The band of the antisymmetric C-H stretch of CH3 bonded to N (the lower in wavenumber of 2 such; one mode per cell) at the reacting site after the step Hf(NEtMe)4 → Hf(NEtMe)3* + NEtMe* on unpassivated Si(100) reconstructed into asymmetric dimers with p(2×2) periodicity (slab model with a cell area of 1.2 nm²) was studied in r²SCAN+rVV10 (remark: the product may have lower forms), where its harmonic wavenumber equals 3007 cm-1, its anharmonic wavenumber (Morse estimate) equals 2873 cm-1 and its harmonic wavenumber with D in place of H equals 2227 cm-1.